DFT results

| Compound | System | Method | Remark | Shortest edge of the pseudocubic cell [Å] | Middle edge of the pseudocubic cell [Å] | Longest edge of the pseudocubic cell [Å] |
|---|---|---|---|---|---|---|
| tetragonal (P42/nmc) phase of Hf0.5Zr0.5O2 doped with Gd on 12.5% of cation sites, with 3.12% of the O sites vacant for charge compensation | clamped to the polar phase's (111) plane at -2% biaxial strain, in its own lowest orientation, one quasi-random Hf14Zr14Gd4O62 cell | LDA | not checked against measurements; the tetragonal cell is distorted, and is tetragonal only on average; nearer to cubic than to tetragonal | 5.049 | 5.067 | 5.079 |
| antipolar Pbca phase of ZrO2 with Sc substituted on 6.25% of the cation sites and 1.56% of the O sites vacant for charge compensation | clamped to the polar phase's (001) plane at +2% biaxial strain, in its own lowest orientation, one quasi-random Zr30Sc2O63 cell | r2SCAN | not checked against measurements | 4.970 | 5.172 | 5.382 |
| Ca-doped monoclinic ZrO2 (P21/c) with Ca on 3.12% of cation sites and charge-compensating vacancies on 1.56% of O sites | clamped to the polar phase's (001) plane at -3% biaxial strain, in its own lowest orientation, one quasi-random Zr31CaO63 cell | PBEsol | not checked against measurements | 4.903 | 5.101 | 5.427 |
| monoclinic (P21/c) Hf0.5Zr0.5O2 with Y on 12.5% of the cation sites, Ge on 6.25% of the cation sites and compensating vacancies on 3.12% of the O sites | stress-free, one quasi-random Hf13Zr13Y4Ge2O62 cell | r2SCAN+rVV10 | not checked against measurements | 5.160 | 5.201 | 5.274 |
| Y-doped monoclinic HfO2 (P21/c) with Y on 6.25% of cation sites and charge-compensating vacancies on 1.56% of O sites | clamped to the polar phase's (001) plane at -2% biaxial strain, in its own lowest orientation, one quasi-random Hf30Y2O63 cell | LDA | not checked against measurements | 4.893 | 5.090 | 5.307 |
| tetragonal (P42/nmc) phase of HfO2 doped with Sc on 12.5% of cation sites, with 3.12% of the O sites vacant for charge compensation | stress-free, one quasi-random Hf28Sc4O62 cell | r2SCAN | not checked against measurements; the tetragonal cell is distorted, and is tetragonal only on average | 5.074 | 5.074 | 5.151 |
| Ga-doped monoclinic Hf0.5Zr0.5O2 (P21/c) with Ga on 6.25% of cation sites and charge-compensating vacancies on 1.56% of O sites | clamped to the polar phase's (001) plane at 0% biaxial strain, in its own lowest orientation, one quasi-random Hf15Zr15Ga2O63 cell | LDA | not checked against measurements | 4.986 | 5.185 | 5.218 |
| tellurium-doped ZrO2, antipolar orthorhombic phase (Pbca), dopant concentration 3.12% of cation sites | stress-free, one quasi-random Zr31TeO64 cell | r2SCAN | not checked against measurements | 5.056 | 5.108 | 5.278 |
| vacancy-compensated Ca-doped Pca2₁ Hf0.5Zr0.5O2, Ca on 3.12% of cation sites and vacancies on 1.56% of O sites | clamped to the polar phase's (001) plane at -3% biaxial strain, in its own lowest orientation, one quasi-random Zr16Hf15CaO63 cell | LDA | not checked against measurements | 4.851 | 5.043 | 5.264 |
| antipolar Pbca phase of Hf0.5Zr0.5O2 with Gd substituted on 6.25% of the cation sites and 1.56% of the O sites vacant for charge compensation | clamped to the polar phase's (001) plane at +3% biaxial strain, in its own lowest orientation, one quasi-random Hf15Zr15Gd2O63 cell | LDA | not checked against measurements | 4.863 | 5.166 | 5.369 |
| tetragonal (P42/nmc) phase of ZrO2 doped with Zn on 3.12% of cation sites, with 1.56% of the O sites vacant for charge compensation | clamped to the polar phase's (111) plane at +2% biaxial strain, in its own lowest orientation, one quasi-random Zr31ZnO63 cell | r2SCAN | not checked against measurements; the tetragonal cell is distorted, and is tetragonal only on average | 5.117 | 5.133 | 5.260 |
| Er-doped monoclinic HfO2 (P21/c) with Er on 6.25% of cation sites and charge-compensating vacancies on 1.56% of O sites | clamped to the polar phase's (111) plane at -2% biaxial strain, in its own lowest orientation, one quasi-random Hf30Er2O63 cell | r2SCAN+rVV10 | not checked against measurements; the monoclinic phase is strongly distorted | 5.057 | 5.137 | 5.314 |
| Sc,Cl-codoped monoclinic ZrO2 (P21/c) with Sc on 3.12% of cation sites and Cl on 1.56% of anion sites | stress-free, one quasi-random Zr31ScO63Cl cell | r2SCAN+rVV10 | not checked against measurements | 5.130 | 5.259 | 5.259 |
| tetragonal (P42/nmc) HfO2 with Ti on 3.12% of the cation sites | stress-free, one quasi-random Hf31TiO64 cell | r2SCAN+rVV10 | not checked against measurements | 5.042 | 5.042 | 5.176 |
| Hf0.5Zr0.5O2 with the monoclinic P21/c crystal structure | clamped to the polar phase's (001) plane at +2% biaxial strain, in its own lowest orientation, one quasi-random Hf16Zr16O64 cell | LDA | not checked against measurements | 5.091 | 5.097 | 5.302 |
| C-doped monoclinic Hf0.5Zr0.5O2 (P21/c) with 3.12% of cation sites substituted | stress-free, one quasi-random Zr16Hf15CO64 cell | r2SCAN | not checked against measurements | 5.151 | 5.187 | 5.323 |